amorphous La46Hf38Si16 oxynitride with 6% N by r2SCAN+rVV10 (remark: a learned potential made the glass) -> mean Born effective charge of hafnium 4.67 e, mean Born effective charge of lanthanum 4.13 e, mean Born effective charge of nitrogen -2.86 e, mean Born effective charge of oxygen -2.42 e, mean Born effective charge of silicon 3.22 e
a-SiCaON (32 at.% Si, 9.6 at.% Ca, 28 at.% O and 30.4 at.% N) by r2SCAN+rVV10 (remark: a learned potential made the glass) -> mean Born effective charge of calcium 2.44 e, mean Born effective charge of nitrogen -2.25 e, mean Born effective charge of oxygen -1.92 e, mean Born effective charge of silicon 3.10 e
amorphous titanium bismuth oxide (Ti0.69Bi0.31O1.845) by r2SCAN+rVV10 (remark: a learned potential made the glass) -> mean Born effective charge of bismuth 4.57 e, mean Born effective charge of oxygen -2.71 e, mean Born effective charge of titanium 5.18 e
amorphous Al44Ta39Hf17 oxide by r2SCAN+rVV10 (remark: a learned potential made the glass) -> mean Born effective charge of aluminum 3.09 e, mean Born effective charge of hafnium 4.85 e, mean Born effective charge of oxygen -2.20 e, mean Born effective charge of tantalum 5.53 e
amorphous B47N46C7 at 3.114 g/cm³ by r2SCAN+rVV10 (remark: a learned potential made the glass; the glass is under strong stress) -> mean Born effective charge of boron 2.06 e, mean Born effective charge of carbon 0.06 e, mean Born effective charge of nitrogen -2.11 e
amorphous bismuth lead barium oxide (Bi0.43Pb0.37Ba0.2O1.215) by r2SCAN+rVV10 (remark: a learned potential made the glass) -> mean Born effective charge of barium 2.78 e, mean Born effective charge of bismuth 3.38 e, mean Born effective charge of oxygen -2.43 e, mean Born effective charge of lead 2.55 e
a-SiBON (32.2 at.% Si, 10.2 at.% B, 13.8 at.% O and 43.8 at.% N) by r2SCAN+rVV10 (remark: a learned potential made the glass) -> mean Born effective charge of boron 2.05 e, mean Born effective charge of nitrogen -2.30 e, mean Born effective charge of oxygen -1.93 e, mean Born effective charge of silicon 3.30 e
amorphous Si53B25Sr22 oxynitride with 42% N by r2SCAN+rVV10 (remark: a learned potential made the glass) -> mean Born effective charge of boron 1.89 e, mean Born effective charge of nitrogen -2.11 e, mean Born effective charge of oxygen -1.84 e, mean Born effective charge of silicon 3.12 e, mean Born effective charge of strontium 2.48 e
a-Se-Te-Ge-Sb (29 at.% Te, 22 at.% Ge and 10 at.% Sb, balance Se) by r2SCAN+rVV10 (remark: a learned potential made the glass) -> mean Born effective charge of germanium 2.41 e, mean Born effective charge of antimony 2.87 e, mean Born effective charge of selenium -1.55 e, mean Born effective charge of tellurium -0.70 e
amorphous Al45Si28Sr27 oxide by r2SCAN+rVV10 (remark: a learned potential made the glass) -> mean Born effective charge of aluminum 2.60 e, mean Born effective charge of oxygen -1.77 e, mean Born effective charge of silicon 3.03 e, mean Born effective charge of strontium 2.43 e
a-SiBaMgON (25.6 at.% Si, 12.1 at.% Ba, 5.6 at.% Mg, 32.3 at.% O and 24.4 at.% N) by r2SCAN+rVV10 (remark: a learned potential made the glass) -> mean Born effective charge of barium 2.67 e, mean Born effective charge of magnesium 2.04 e, mean Born effective charge of nitrogen -2.32 e, mean Born effective charge of oxygen -1.97 e, mean Born effective charge of silicon 2.97 e
a-SiON (40.7 at.% Si, 14.8 at.% O and 44.4 at.% N) by r2SCAN+rVV10 (remark: a learned potential made the glass) -> mean Born effective charge of nitrogen -2.33 e, mean Born effective charge of oxygen -1.97 e, mean Born effective charge of silicon 3.26 e
amorphous zirconium hafnium yttrium titanium oxide (Zr0.33Hf0.27Y0.21Ti0.19O1.895) by r2SCAN+rVV10 (remark: a learned potential made the glass) -> mean Born effective charge of hafnium 5.03 e, mean Born effective charge of oxygen -2.52 e, mean Born effective charge of titanium 4.71 e, mean Born effective charge of yttrium 3.97 e, mean Born effective charge of zirconium 5.12 e
amorphous Ti45Ta38Ba17 oxide by r2SCAN+rVV10 (remark: a learned potential made the glass) -> mean Born effective charge of barium 2.92 e, mean Born effective charge of oxygen -2.47 e, mean Born effective charge of tantalum 5.91 e, mean Born effective charge of titanium 4.98 e
amorphous silicon germanium aluminum oxide (Si0.56Ge0.24Al0.2O1.9) by r2SCAN+rVV10 (remark: a learned potential made the glass) -> mean Born effective charge of aluminum 2.61 e, mean Born effective charge of germanium 3.21 e, mean Born effective charge of oxygen -1.63 e, mean Born effective charge of silicon 3.19 e
a-AlHfON (20.9 at.% Al, 16.4 at.% Hf, 59.5 at.% O and 3.1 at.% N) by r2SCAN+rVV10 (remark: a learned potential made the glass) -> mean Born effective charge of aluminum 2.90 e, mean Born effective charge of hafnium 4.66 e, mean Born effective charge of nitrogen -2.70 e, mean Born effective charge of oxygen -2.17 e
amorphous silicon aluminum tellurium oxide (Si0.27Al0.21Te0.52O1.895) by r2SCAN+rVV10 (remark: a learned potential made the glass) -> mean Born effective charge of aluminum 2.97 e, mean Born effective charge of oxygen -1.87 e, mean Born effective charge of silicon 3.52 e, mean Born effective charge of tellurium 3.84 e
amorphous aluminum magnesium strontium oxide (Al0.8Mg0.14Sr0.06O1.4) by r2SCAN+rVV10 (remark: a learned potential made the glass) -> mean Born effective charge of aluminum 2.67 e, mean Born effective charge of magnesium 2.04 e, mean Born effective charge of oxygen -1.84 e, mean Born effective charge of strontium 2.45 e
amorphous GeO2 by r2SCAN+rVV10 (remark: a learned potential made the glass) -> mean Born effective charge of germanium 3.28 e, mean Born effective charge of oxygen -1.64 e
amorphous Hf87Zr13 oxide by r2SCAN+rVV10 (remark: a learned potential made the glass) -> mean Born effective charge of hafnium 5.00 e, mean Born effective charge of oxygen -2.50 e, mean Born effective charge of zirconium 5.15 e
amorphous In40Zn37Zr23 oxide by r2SCAN+rVV10 (remark: a learned potential made the glass) -> mean Born effective charge of indium 3.29 e, mean Born effective charge of oxygen -2.27 e, mean Born effective charge of zinc 2.13 e, mean Born effective charge of zirconium 4.98 e
a-SiAlON (30.2 at.% Si, 11.2 at.% Al, 21.7 at.% O and 36.9 at.% N) by r2SCAN+rVV10 (remark: a learned potential made the glass) -> mean Born effective charge of aluminum 2.85 e, mean Born effective charge of nitrogen -2.32 e, mean Born effective charge of oxygen -1.96 e, mean Born effective charge of silicon 3.21 e
amorphous aluminum zirconium oxide (Al0.79Zr0.21O1.605) by r2SCAN+rVV10 (remark: a learned potential made the glass) -> mean Born effective charge of aluminum 2.87 e, mean Born effective charge of oxygen -2.02 e, mean Born effective charge of zirconium 4.60 e
amorphous boron aluminum barium oxide (B0.42Al0.39Ba0.19O1.405) by r2SCAN+rVV10 (remark: a learned potential made the glass) -> mean Born effective charge of aluminum 2.64 e, mean Born effective charge of boron 2.07 e, mean Born effective charge of barium 2.61 e, mean Born effective charge of oxygen -1.70 e
amorphous lanthanum aluminum hafnium oxide (La0.45Al0.39Hf0.16O1.58) by r2SCAN+rVV10 (remark: a learned potential made the glass) -> mean Born effective charge of aluminum 2.75 e, mean Born effective charge of hafnium 4.57 e, mean Born effective charge of lanthanum 4.04 e, mean Born effective charge of oxygen -2.29 e
amorphous Zn40Sn31Al19Ga10 oxide by r2SCAN+rVV10 (remark: a learned potential made the glass) -> mean Born effective charge of aluminum 2.85 e, mean Born effective charge of gallium 2.97 e, mean Born effective charge of oxygen -2.00 e, mean Born effective charge of tin 3.94 e, mean Born effective charge of zinc 2.14 e
amorphous Si94La6 oxynitride with 35% N by r2SCAN+rVV10 (remark: a learned potential made the glass) -> mean Born effective charge of lanthanum 3.84 e, mean Born effective charge of nitrogen -2.11 e, mean Born effective charge of oxygen -1.81 e, mean Born effective charge of silicon 3.19 e
amorphous tin zinc gallium oxide (Sn0.39Zn0.39Ga0.22O1.5) by r2SCAN+rVV10 (remark: a learned potential made the glass) -> mean Born effective charge of gallium 3.00 e, mean Born effective charge of oxygen -2.05 e, mean Born effective charge of tin 4.00 e, mean Born effective charge of zinc 2.19 e
amorphous tantalum tellurium oxide (Ta0.87Te0.13O2.435) by r2SCAN+rVV10 (remark: a learned potential made the glass) -> mean Born effective charge of oxygen -2.48 e, mean Born effective charge of tantalum 6.29 e, mean Born effective charge of tellurium 4.32 e
a-YAlZrHfON (27.9 at.% Y, 4.4 at.% Al, 4 at.% Zr, 3.6 at.% Hf, 52.9 at.% O and 7.2 at.% N) by r2SCAN+rVV10 (remark: a learned potential made the glass) -> mean Born effective charge of aluminum 2.68 e, mean Born effective charge of hafnium 4.54 e, mean Born effective charge of nitrogen -2.96 e, mean Born effective charge of oxygen -2.43 e, mean Born effective charge of yttrium 3.71 e, mean Born effective charge of zirconium 4.52 e
a-SiBCaON (33 at.% Si, 5.5 at.% B, 3.8 at.% Ca, 16.7 at.% O and 40.9 at.% N) by r2SCAN+rVV10 (remark: a learned potential made the glass) -> mean Born effective charge of boron 1.98 e, mean Born effective charge of calcium 2.44 e, mean Born effective charge of nitrogen -2.31 e, mean Born effective charge of oxygen -1.97 e, mean Born effective charge of silicon 3.25 e
a-SiCaON (23 at.% Si, 18.1 at.% Ca, 48.3 at.% O and 10.6 at.% N) by r2SCAN+rVV10 (remark: a learned potential made the glass) -> mean Born effective charge of calcium 2.37 e, mean Born effective charge of nitrogen -2.16 e, mean Born effective charge of oxygen -1.87 e, mean Born effective charge of silicon 3.04 e